Calculations on Ca1 Co2 Si2(100) [I4/mmm, #139] (11.5 Å thick layer) with HSE yield a calculated energy gap of 0.00 eV.

Calculations on the (10-11) surface of hcp Ru [P63/mmc] (4.1 Å film) with HSEsol yield a calculated energy gap of 0.00 eV. Measurements on bulk Ru (hexagonal, P63/mmc) find a band gap of 0 eV (a metal, no gap).

With GGA-PBEsol, we obtain for Ru1 Zr4(101) [I4/m, #87] (12.1 Å thick layer) a calculated energy gap of 0.00 eV.

With HISS, we obtain for Co4 Ti5 W1(110) [P4/mmm, #123] (6.4 Å thick layer) a calculated energy gap of 0.00 eV.

With BEEF-vdW, we obtain for Cu2 Ge1 Sn1 Y2(11-20) [P3m1, #156] (6.5 Å thick layer) a calculated energy gap of 0.00 eV.

With r²SCAN, we obtain for a (11-20) film of Al2 Mg1 Pt4 Y1 (≈9-Å-thick layer with the outermost Mg substituted by Cd, indices in the ordered crystal's lattice basis) a calculated energy gap of 0.00 eV.

Calculations on Al4InGaSe6 [Cm] with r2SCAN+D3(BJ) yield a calculated energy gap of 1.57 eV.

With HSE, we obtain for Cd1 Pb3 S2 Se2(11-20) [R-3m, #166] (4.2 Å thick layer) a calculated energy gap of 2.60 eV.

Calculations on a (010) film of Bi1 Mg5 Rh6 (film thickness ~13 Å, {110}-oriented with respect to the parent cubic axes, Cd in place of the outermost Mg) with HSE yield a calculated energy gap of 0.00 eV.

Calculations on a (10-10) film of MgIn2As2 (about 10 Å thick (on the ordered crystal's own axes), with Tl for the outermost In) with r²SCAN yield a calculated energy gap of 0.00 eV.

Calculations on a sheet of Pt1 Se6 Sn2 [P-31m, #162] (4-layer stack) with HSE yield a calculated energy gap of 1.75 eV.

With HSE, we obtain for a (001) film of La3Pt3P2 (about 8 Å thick (on the ordered crystal's own axes)) a calculated energy gap of 0.00 eV.

With HSE, we obtain for As1 La2 Se1 [P4/mmm, #123] a calculated energy gap of 0.00 eV.

Calculations on a (010) film of Hf1 In2 (slab thickness of about 14 Å) with HISS yield a calculated energy gap of 0.00 eV.

With HSE, we obtain for Pb6Se2SBr6 [C2/m] a calculated energy gap of 2.06 eV.

Calculations on the (100) surface of In2TiO3 [Pnma] (6.0 Å film) with HSE yield a calculated energy gap of 2.32 eV.

Calculations on Ge1 Si3 V1 W1(010) [Amm2, #38] (6.8 Å thick layer) with r²SCAN yield a calculated energy gap of 0.00 eV.

With HSE06+D3, we obtain for Hf5 S5 Se3 Te2 [Cm, #8] a calculated energy gap of 0.61 eV.

Calculations on Cd1 Cr1 I1 O6 [P312, #149] with HSE (remark: not the ground state) yield a calculated energy gap of 2.68 eV.

Calculations on Ni1 S2 [P2_1/c, #14] with optB88-vdW yield a calculated energy gap of 0.00 eV. As measured, Ni1 S2 (pyrite, Pa-3) has a band gap of 0.3 eV.

Calculations on a (110) film of Ca1 Mg1 P2 Sr1 (≈8-Å-thick layer with the outermost Ca substituted by Hg, indices in the ordered crystal's lattice basis) with HISS yield a calculated energy gap of 1.73 eV.

Calculations on Fr1 In1 O2(110) [I-42d, #122] (11.2 Å thick layer) with r²SCAN yield a calculated energy gap of 1.78 eV.

With LAK, we obtain for β-KBH4(100) (4.6 Å thick layer) a calculated energy gap of 6.20 eV.

Calculations on Cu1 Hf1 P2(101) [P4/nmm, #129] (9.9 Å thick layer) with HSE yield a calculated energy gap of 0.00 eV.